Simulation summary

r2SCAN+rVV10 gives O<sub>9</sub>Ti<sub>4</sub>Tl<sub>2</sub> (P-1, #2) an energy above the convex hull of competing phases of 2 meV atom⁻¹.